We ran r²SCAN+rVV10 on the reaction O-H* + Si2Cl6 → O-Si(SiCl3)Cl2* + HCl (first ligand exchange; SiCl3 = trichlorosilyl) on 2×1-reconstructed silicon (100) surface with each dimer capped by one OH and one H, every OH at the same end along the row (1.18 nm² supercell) and found that its out-of-plane dipole moment change per cell from the starting surface to the transition state (outward positive) is -0.50 e Å, its Hirshfeld charge Q_Hirsh (reacting O, TS) is -0.19 e, its Hirshfeld charge Q_Hirsh (reacting H, TS) is 0.12 e, its Hirshfeld charge Q_Hirsh (reacting Si, TS) is 0.29 e, its Hirshfeld charge Q_Hirsh (reacting Cl, TS) is -0.16 e and its outward dipole of the supercell after the reaction and removal of any gaseous by-product, minus that of the pre-reaction surface is -0.16 e Å.